## Al2PtMo in P4/mmm, no. 123
DFT-HSE06 results
min. optical phonon freq. at Γ (imag. as negative): 100.4 cm^-1

## Mg2HgS2Te in P3m1, no. 156
DFT-HSE06 results
calculated direct band gap: 0.334 eV
harmonic average of the effective mass of holes over crystal directions: 0.214 m0

## Li2LuO6Cl in R-3, at 8 GPa
vdW-DF2 results
V/N: 10.3 Å³ per atom

## RhNbSi in F-43m, no. 216
HLE17 results
average electron effective mass: 0.16 m0